Computed values

Within r2SCAN+rVV10, a bilayer of BiTeCl (Te-Bi-Cl from the bottom) with its upper layer shifted 7/12 of the cell's long diagonal from AbC CbA stacking (sites lettered from the bottom, anions in capitals, AbC AcB is at 1/3) (remark: not checked against measurements) is found to have a stacking energy with respect to AbC AcB of 5.12 meV per unit cell, an interlayer spacing d (between the facing atomic planes) of 3.134 Å and an out-of-plane potential difference (top minus bottom, in vacuum) of -1894.3 mV. Within DFT (LDA), the AbC BaC structure of the antiparallel (AP) bilayer with MgBr₂ above HfSe₂ (anion positions in capital letters, lowest plane first, strained to remove the lattice mismatch) (remark: not checked against measurements) is found to have a stacking energy with respect to AbC AcB of 11.24 meV per unit cell, an interlayer spacing d (between the facing atomic planes) of 3.139 Å, an out-of-plane potential difference (top minus bottom, in vacuum) of 84.6 mV, an interlayer shear frequency ω_S in the rigid-layer model of 11.5 cm^-1 and a rigid-layer breathing mode frequency of 29.2 cm^-1. Within optB86b-vdW, a ZrSSe (Se-Zr-S from the bottom) on SnS₂ bilayer with the SnS₂ layer on AbC and the ZrSSe layer on CbA sites (anion positions in capital letters, lowest plane first, strained to remove the lattice mismatch) (remark: not checked against measurements; sensitive to the choice of valence shells) is found to have a stacking energy with respect to AbC AcB of 70.19 meV per unit cell and an interlayer spacing d (between the facing atomic planes) of 3.618 Å.